First-principles data

* W3Re in Fm-3m, (331) surface: DFT (PBEsol) work function 4.61 eV